DFT results

Calculations on NbNi₂ (P6/mmm) (on the lattice of MoNi2) with BEEF-vdW yield a density of states within about 0.2 eV of the Fermi level of 1.217 states/eV per atom, a mean Fermi velocity of 3.501 10⁵ m/s and a largest spin moment on one atom of 0.000 μB.
With MACE-MPA-0 (machine-learned potential), we obtain for MgHfSiO₅ (Cc) a bulk modulus of 109 GPa.
With HSE06, we obtain for YCu3As2 (P-3m1) an elastic constant C44 of 28.29 GPa, a Poisson's ratio (Hill average) of 0.357, a longitudinal speed of sound in a polycrystal of 4.440 km/s, a transverse speed of sound in a polycrystal of 2.093 km/s and an elastic Debye temperature of 275.9 K.
Calculations on LaZrB4 (P6/mmm) with mBEEF yield a density of states within about 0.2 eV of the Fermi level of 0.297 states/eV per atom.
Calculations on Ni₂Si (P6̄2m) with GGA-PBEsol yield a lowest optical phonon at the zone centre (negative if imaginary) of 152.2 cm⁻¹.
With WC, we obtain for BaSr₂CaTe₄ (P2/m) (+1% biaxial strain in the (100) plane) a calculated smallest direct gap of 1.498 eV.
With PET-OMat-S (machine-learned potential), we obtain for ordered Hf₀.₅Zr₀.₅O₂ (Pc) (remark: without LO-TO splitting) a highest zone-center phonon frequency of 735 cm⁻¹.
Calculations on Be₄CdTe₅ (I4̄m2) (+1.6% uniaxial strain along [001]) with GFN1-xTB (tight binding) yield an energy relative to the unstrained cell of 1.582 meV/atom and a uniaxial stress, positive in tension of 1.352 GPa.
Calculations on Zn2BC2 (I4/mmm) with HSE12 (remark: without LO-TO splitting) yield a highest zone-center phonon frequency of 1540 cm⁻¹.
Calculations on HgMg₃STe₃ (P3m1) with HSE06 yield a calculated smallest direct gap of 1.377 eV and a hole mass (harmonic mean over directions) of 0.287 m_e.
With rev-vdW-DF2, we obtain for ordered Ge₀.₃₇₅Si₀.₆₂₅ (P4̄m2) (+3.6% biaxial strain in the (110) plane) an energy relative to the unstrained cell of 23.82 meV/atom and a mean in-plane stress, positive in tension of 4.703 GPa.
Calculations on MoWB (Cmcm) with GGA-PBEsol yield a lowest optical phonon at the zone centre (negative if imaginary) of 137.3 cm⁻¹, an electron-phonon coupling constant λ of 0.448 and an electrons' mean free path at 300 K of 7.205 nm.
With PET-MAD-S 1.6 (machine-learned potential), we obtain for In₃AsSb₂ (P3m1) a lowest optical phonon at the zone centre (negative if imaginary) of 33.99 cm⁻¹.
With HSE06, we obtain for Sr₂CaLaIr (P4/mmm) a density of states within about 0.2 eV of the Fermi level of 0.604 states/eV per atom, a shear modulus (Hill average) of 17.53 GPa, a Young's modulus (Hill average) of 44.31 GPa, an elastic constant C11 of 52.61 GPa, an elastic constant C12 of 9.70 GPa and an elastic constant C13 of 20.38 GPa.
With GGA-PBEsol, we obtain for RuPt₂Li (P4/mmm) (on the lattice of RuPt2Au) a resistivity at 300 K of 14 μΩ cm.
Calculations on Mg₃STe₂ (Imm2) with HSE06 yield a calculated band gap of 2.8 eV.
Calculations on Rb₂SiH₆ (Fm3̄m) with GGA-PBEsol yield a Poisson's ratio (Hill average) of 0.262, a longitudinal speed of sound in a polycrystal of 3.546 km/s, a transverse speed of sound in a polycrystal of 2.015 km/s and an elastic Debye temperature of 275.5 K.
Calculations on Li₂TlGaTe₄ (I4̄) (+2% uniaxial strain along [001]) with PET-OMat-S (machine-learned potential) yield a volume of 33 Å³ per atom.
With HSE06, we obtain for IrRh (P4/mmm) a density of states within about 0.2 eV of the Fermi level of 0.865 states/eV per atom and a mean Fermi velocity of 6.946 10⁵ m/s.
With PET-MAD-S 1.6 (machine-learned potential), we obtain for MgGeN₂ (P3m1) (-3% uniaxial strain along [0001], other dimensions held) an energy relative to the unstrained cell of 10.84 meV/atom and a uniaxial stress, positive in tension of -9.694 GPa.
With r²SCAN, we obtain for Ge₅SSe₂Te₂ (R3m) (+1% biaxial strain in the (0001) plane) a volume of 25 Å³ per atom.
With HSE06+BSE, we obtain for SrCaLaTaO₆ (Cm) (remark: doubtful) a binding energy of the lowest direct exciton of 0.693 eV and a refractive index at 589 nm with excitons of 2.137.
Calculations on Cd₂HgZnTe₄ (P3m1) (+6.75% shear strain between [0001] and [11-20]) with PET-OMAD-S (machine-learned potential) yield an energy relative to the unstrained cell of 5.820 meV/atom and a shear stress of 0.841 GPa.
With AM05, we obtain for BaSrNi₂Si₂ (Imma) a formation energy of -0.5 eV per atom.